Within r²SCAN+U, Tl2Ni2(SO4)3 (space group #198) is found to have a density of 5.49 g/cm³ and an energy above competing phases of -4 meV/atom.
GeSbAsTe (space group #160) was studied in r²SCAN+rVV10, where its density equals 6.10 g/cm³, its energy above competing phases equals 60 meV/atom, its cohesive energy equals 3.13 eV/atom and its states at Fermi level equals 0.07 per eV per atom.